Formula; Space group; Case; Theory; Result
Cu2Se4TiZn; C2, no. 5; -; PBEsol; "lattice parameter a 7.874 Å; unit cell dimension b 11.09 Å; unit cell dimension c 5.568 Å; ρ 5.370 g/cc; average nearest-neighbor distance ⟨d_NN⟩ 2.397 Å; mean interatomic distance between titanium and its 4 nearest neighbouring atoms 2.413 Å"
CGeSn2; P3m1, no. 156; -; PBE; "lattice parameter a 3.946 Å; unit cell dimension c 6.704 Å; ρ 5.916 g/cc; average nearest-neighbor distance ⟨d_NN⟩ 2.345 Å; minimum interatomic distance 2.227 Å"
CoFeNi; P3m1, no. 156; -; PBE; "lattice parameter a 2.501 Å; unit cell dimension c 6.204 Å"
Bi7Sb; R3m, no. 160; Ge_Bi defect (site 2 of 3), 14.3% Ge substitution; PBE; "lattice parameter a 8.938 Å; unit cell dimension c 11.72 Å; mean distance between the dopant and its 3 nearest neighbours 2.901 Å; relative change in mean atomic volume -7.115 %"